Simulation summary

1. reaction SiF₃-OTi(OH)₃ + HF + H₃O⁺ (aqueous Si–O cleavage, Ti silicate cluster model), associative mechanism, 3 additional explicit waters, preformed etchant complex at 1 mol/L: PBE0-D3(BJ)/SMD//B3LYP-D4 (remark: this method missed its lab check; the metal has fewer neighbors than in many solids, so may react far more easily than its film; the metal may hold too few waters; forms with a further bridge, which can be much lower, were left out) Gibbs free energy barrier at 25 °C (largest rise from the reactants or any preceding minimum, including off-path minima) 41.7 kJ mol⁻¹, log10 of the Eyring rate constant per bond (s⁻¹) at 25 °C and 1 M preassociated etchant 5.5